Calculated properties

| formula | space group | system | functional | result |
|---|---|---|---|---|
| Ga2SeTe2 | - | 2D sheet, in the Sb2SeTe2 lattice | PBEsol | lowest optical phonon at the zone centre (negative if imaginary) -136.0 cm⁻¹ |
| WTa2C3 | P-3m1, trigonal | - | PBEsol | volume 10.7 Å³ per atom |
| In3Ga3As2Sb4 | Cm, monoclinic | - | PBEsol | mean distance from the In site to its 4 nearest neighbours 2.756 Å |
| In4SeS3 | P-6m2, hexagonal | - | PBE+D3(BJ) | volume 26.9 Å³ per atom |